First-principles data

Task: estimate the r2SCAN result for an O atom (bonded to 2 Ga and 1 Zn; 2.89 Å from the defect) at an O vacancy holding one H (charge -1; as H on metal; the missing O was bonded to 1 In, 2 Ga and 1 Zn; nearest metals Ga at 1.9 Å, Ga at 2.2 Å, In at 2.3 Å, Ga at 2.9 Å and Zn at 3.0 Å) in amorphous InGaZnO4 of low density (4.75 g/cm³) (remark: not checked against measurements; a learned potential made the glass; metals trap two of the electrons, and in HSE06 such forms are almost never as stable as charge +1; without the cell's charged background, about 0.2 eV higher per unit of positive charge; with the core hole its sign may differ).
Answer: O 1s XPS binding energy shift (initial-state approximation) referenced to the mean of all O sites in the defect-free film 0.14 eV and initial-state contribution to the O 1s binding energy shift, referenced to the same atom with no defect present -0.17 eV